Calculated properties

Formula & Space group & Theory & Remark & Result \\
\hline
Na2BeGeS4 & I-4 & PET-MAD-S 1.6 (machine-learned potential) & - & elastic stiffness constant C11 90.84 GPa; elastic stiffness constant C12 29.16 GPa; elastic stiffness constant C13 34.18 GPa; elastic stiffness constant C33 38.38 GPa; elastic stiffness constant C44 28.56 GPa; maximum phonon frequency at Γ (simulation cell) 547.4 1/cm \\
CrLiSe2 & R3m, No. 160 & DFT-PBEsol & - & elastic stiffness constant C11 104.8 GPa; elastic stiffness constant C12 32.53 GPa; elastic stiffness constant C13 26.06 GPa; elastic stiffness constant C33 100.2 GPa; elastic stiffness constant C44 -1.13 GPa; largest local spin magnetic moment μ_spin 2.898 μ_B \\
Pt2Zr2GeC & R3m, No. 160 & DFT-PBEsol & doubtful: the cell is unstable against strain in DFT & elastic stiffness constant C11 211.8 GPa; elastic stiffness constant C12 152.0 GPa; elastic stiffness constant C13 121.2 GPa; elastic stiffness constant C33 247.4 GPa; elastic stiffness constant C44 -76.83 GPa \\
WPd2 & I4/mmm & DFT-PBEsol & doubtful: the cell is unstable against strain in DFT & elastic stiffness constant C11 231.7 GPa; elastic stiffness constant C12 344.7 GPa; elastic stiffness constant C13 192.9 GPa; elastic stiffness constant C33 459.2 GPa; elastic stiffness constant C44 117.4 GPa \\
In2CoAgAu2 & P-4m2, No. 115 & PET-OMat-S (machine-learned potential) & not the ground state & elastic stiffness constant C11 64.30 GPa; elastic stiffness constant C12 76.17 GPa; elastic stiffness constant C13 71.44 GPa; elastic stiffness constant C33 88.24 GPa; elastic stiffness constant C44 14.42 GPa \\
CuAg & P6_3/mmc, No. 194 & PET-OMat-S (machine-learned potential) & doubtful: the cell is unstable against strain in DFT & elastic stiffness constant C11 75.94 GPa; elastic stiffness constant C12 102.9 GPa; elastic stiffness constant C13 65.39 GPa; elastic stiffness constant C33 131.4 GPa; elastic stiffness constant C44 30.59 GPa \\
Mg3GeS4 & I-42m, No. 121 & DFT-PBEsol & doubtful: the cell is unstable against strain in DFT & elastic stiffness constant C11 63.57 GPa; elastic stiffness constant C12 49.66 GPa; elastic stiffness constant C13 49.46 GPa; elastic stiffness constant C33 63.39 GPa; elastic stiffness constant C44 -6.15 GPa \\
NaCoF6 & R-3 & CHGNet 0.3.0 (machine-learned potential) & - & elastic stiffness constant C11 5.83 GPa; elastic stiffness constant C12 -4.32 GPa; elastic stiffness constant C13 -3.89 GPa; elastic stiffness constant C33 9.15 GPa; elastic stiffness constant C44 -0.85 GPa \\
CaHgZnS3 & P3m1 & DFT-PBEsol & doubtful: the cell is unstable against strain in DFT & elastic stiffness constant C11 72.73 GPa; elastic stiffness constant C12 46.19 GPa; elastic stiffness constant C13 39.43 GPa; elastic stiffness constant C33 96.38 GPa; elastic stiffness constant C44 -6.44 GPa \\
Ru2HfSb2 & I4/mmm, No. 139 & PET-MAD-S 1.6 (machine-learned potential) & - & elastic stiffness constant C11 161.4 GPa; elastic stiffness constant C12 196.5 GPa; elastic stiffness constant C13 104.6 GPa; elastic stiffness constant C33 266.6 GPa; elastic stiffness constant C44 -10.29 GPa \\
SnGe2C5 & R3m, No. 160 & SevenNet-l3i5 (machine-learned potential) & - & elastic stiffness constant C11 -222.6 GPa; elastic stiffness constant C12 582.2 GPa; elastic stiffness constant C13 130.0 GPa; elastic stiffness constant C33 270.3 GPa; elastic stiffness constant C44 62.15 GPa \\
In3BP3As & R3m, No. 160 & GFN1-xTB (tight binding) & - & elastic stiffness constant C11 65.49 GPa; elastic stiffness constant C12 71.49 GPa; elastic stiffness constant C13 56.84 GPa; elastic stiffness constant C33 144.2 GPa; elastic stiffness constant C44 13.66 GPa \\
WAg2Cu & P4/mmm & SevenNet-l3i5 (machine-learned potential) & - & elastic stiffness constant C11 274.5 GPa; elastic stiffness constant C12 162.2 GPa; elastic stiffness constant C13 142.4 GPa; elastic stiffness constant C33 273.4 GPa; elastic stiffness constant C44 56.08 GPa \\
BaSO4 & I4_1/amd, No. 141 & DFT-PBEsol & - & elastic stiffness constant C11 102.3 GPa; elastic stiffness constant C12 10.24 GPa; elastic stiffness constant C13 42.80 GPa; elastic stiffness constant C33 176.2 GPa; elastic stiffness constant C44 20.36 GPa \\
PtMg2Si2 & P4/mbm, No. 127 & PET-OMAD-S (machine-learned potential) & - & elastic stiffness constant C11 137.8 GPa; elastic stiffness constant C12 198.9 GPa; elastic stiffness constant C13 39.14 GPa; elastic stiffness constant C33 144.7 GPa; elastic stiffness constant C44 18.28 GPa \\
AgPdH3 & P63/mmc & MACE-MPA-0 (machine-learned potential) & - & elastic stiffness constant C11 65.60 GPa; elastic stiffness constant C12 69.27 GPa; elastic stiffness constant C13 44.90 GPa; elastic stiffness constant C33 289.4 GPa; elastic stiffness constant C44 8.78 GPa \\
V2Ir3Sn & P4/mmm & MACE-MPA-0 (machine-learned potential) & doubtful: the cell is unstable against strain in DFT & elastic stiffness constant C11 375.9 GPa; elastic stiffness constant C12 133.9 GPa; elastic stiffness constant C13 133.7 GPa; elastic stiffness constant C33 280.4 GPa; elastic stiffness constant C44 -5.67 GPa \\
ZnPdY2O6 & R-3, No. 148 & MACE-MPA-0+D3(BJ) (machine-learned potential) & - & elastic stiffness constant C11 225.1 GPa; elastic stiffness constant C12 168.5 GPa; elastic stiffness constant C13 63.58 GPa; elastic stiffness constant C33 94.39 GPa; elastic stiffness constant C44 16.36 GPa \\
ScHf3Ta2 & P-62m & DFT-PBEsol & doubtful: the cell is unstable against strain in DFT & elastic stiffness constant C11 75.95 GPa; elastic stiffness constant C12 193.3 GPa; elastic stiffness constant C13 92.01 GPa; elastic stiffness constant C33 215.7 GPa; elastic stiffness constant C44 29.12 GPa \\
RuScCa2O6 & Fm-3m, No. 225 & DFT-PBEsol & not the ground state; doubtful & elastic stiffness constant C11 337.8 GPa; elastic stiffness constant C12 80.63 GPa; elastic stiffness constant C44 -46.90 GPa \\
AlWNb2 & Fm-3m, No. 225 & DFT-HSE06 & doubtful: the cell is unstable against strain in DFT & elastic stiffness constant C11 183.7 GPa; elastic stiffness constant C12 210.9 GPa; elastic stiffness constant C44 82.42 GPa \\
GaPt2LaGe & I4mm, No. 107 & PET-OMAD-S (machine-learned potential) & - & elastic stiffness constant C11 146.1 GPa; elastic stiffness constant C12 72.65 GPa; elastic stiffness constant C13 103.2 GPa; elastic stiffness constant C33 172.8 GPa; elastic stiffness constant C44 57.83 GPa \\
Ag6P2O6SeS & R3 & DFT-PBEsol & doubtful: the cell is unstable against strain in DFT & elastic stiffness constant C11 58.77 GPa; elastic stiffness constant C12 29.21 GPa; elastic stiffness constant C13 18.47 GPa; elastic stiffness constant C33 46.73 GPa; elastic stiffness constant C44 -1.20 GPa \\
Al3Co & P6_3/mmc, No. 194 & EAM (force field) & - & elastic stiffness constant C11 -65.51 GPa; elastic stiffness constant C12 182.9 GPa; elastic stiffness constant C13 46.65 GPa; elastic stiffness constant C33 141.1 GPa; elastic stiffness constant C44 3.37 GPa \\